compound; symmetry; case; theory; density of electronic states g(E) within roughly 0.4 eV on either side of the Fermi level [states/eV per atom]
Y6PSe3S2; C2/m, No. 12; neutral selenium-on-sulfur antisite (Se_S), calculated in a cell of 36 atoms; r2SCAN meta-GGA; 0.370